gaseous InMe2(NH2), name: amidodimethylindium
functional: ωB97M-V without VV10//ωB97X-D3(BJ)
remark: not checked against measurements
mean static electronic polarizability volume α′: 11.0 Å^3

gaseous WCl5(OH2), name: aquapentachlorotungsten
functional: ωB97M-V without VV10//ωB97X-D3(BJ)
remark: not checked against measurements
mean static electronic polarizability volume α′: 19.3 Å^3

gaseous CoCl2(PH3), name: dichloro(phosphine)cobalt
functional: ωB97M-V without VV10//ωB97X-D3(BJ)
remark: not checked against measurements
mean static electronic polarizability volume α′: 12.5 Å^3

gaseous NbO(NH2)3, name: triamidooxoniobium
functional: ωB97M-V without VV10//ωB97X-D3(BJ)
remark: not checked against measurements; a structure keeps a stray imaginary mode
mean static electronic polarizability volume α′: 10.9 Å^3

gaseous CrO2Cl, name: chlorodioxochromium
functional: ωB97M-V without VV10//ωB97X-D3(BJ)
remark: not checked against measurements
mean static electronic polarizability volume α′: 7.66 Å^3

gaseous AlMeEt, name: ethyl(methyl)aluminium
functional: ωB97M-V without VV10//ωB97X-D3(BJ)
remark: not checked against measurements
mean static electronic polarizability volume α′: 12.4 Å^3

gaseous InH2F, name: fluorodihydridoindium
functional: ωB97M-V without VV10//ωB97X-D3(BJ)
remark: not checked against measurements
mean static electronic polarizability volume α′: 5.34 Å^3

gaseous Mo(CO)3(PF3), name: tricarbonyl(trifluorophosphine)molybdenum
functional: ωB97M-V without VV10//ωB97X-D3(BJ)
remark: not checked against measurements
mean static electronic polarizability volume α′: 17.0 Å^3

gaseous AlCl2(StBu), name: (tert-butanethiolato)dichloroaluminium
functional: ωB97M-V without VV10//ωB97X-D3(BJ)
remark: not checked against measurements
mean static electronic polarizability volume α′: 18.3 Å^3

gaseous Sb(NMe2)3, name: tris(dimethylamido)antimony
functional: ωB97M-V without VV10//ωB97X-D3(BJ)
remark: not checked against measurements
mean static electronic polarizability volume α′: 21.7 Å^3

gaseous ZrOF2, name: difluorooxozirconium
functional: ωB97M-V without VV10//ωB97X-D3(BJ)
remark: not checked against measurements
mean static electronic polarizability volume α′: 5.28 Å^3

gaseous GaFBr, name: bromofluorogallium
functional: ωB97M-V without VV10//ωB97X-D3(BJ)
remark: not checked against measurements
mean static electronic polarizability volume α′: 7.98 Å^3